Simulation summary

Task: estimate the HSE06 with spin–orbit coupling result for AsTeSe3 [P21/m].
Answer: S (undoped, τ ∝ 1/DOS, 300 K) -2 μV/K, S (undoped, τ ∝ 1/DOS, 600 K) 1 μV/K and S (undoped, τ ∝ 1/DOS, 900 K) 5 μV/K

Q: What does r2SCAN with spin–orbit coupling give for HfTi2Ni3PdAs4 [Pm] (remark: The undoped crystal's own electrons and holes change the coefficient by 10 μV/K or more up to 10²⁰ per cm³ at 300 K, up to 10²¹ at 600 K and up to 10²¹ at 900 K, and the second set's often at heavier doping and lower temperature too. Those values, of which some even have their sign reversed, hang on the overlap, and on giving electrons and holes the same relaxation time. r2SCAN can close a real gap. HSE06 gives these bands no gap)?
A: The S (undoped, τ ∝ 1/DOS, 300 K) is 23 μV/K, the S (undoped, τ ∝ 1/DOS, 600 K) is 35 μV/K and the S (undoped, τ ∝ 1/DOS, 900 K) is 41 μV/K.